Computed values

Crystal  Theory  Remark  net spin polarization N_↑ − N_↓ in the +1 charge state [μB]  net spin polarization N_↑ − N_↓ in the 0 charge state [μB]
a vacancy of Pd in free-standing monolayer PdSe2 (pentagonal)  HSE06  may be a broken-symmetry spin state; such sites, shapes and spins missed their lab check  1  0.0